Simulation summary

Calculations on In substituting for Mo in Nb2MoReSe8 in Pmm2 (1 in 4) with rVV10 yield a density of states N(E) averaged over approximately EF ± 0.4 eV of 0.480 states/eV per atom.

Calculations on MnVSb2O8 in Cmmm with DFT-PBEsol yield a V/N of 11.1 Å³ per atom.

Calculations on the Zr3Pd5(110) surface in P4/mmm (thickness t = 4.9 Å) with DFT-PBEsol yield a workfunction of 4.09 eV.

Calculations on Ba3Au in Cmcm with MS-B86bl yield a density of states N(E) averaged over approximately EF ± 0.4 eV of 1.225 states/eV per atom.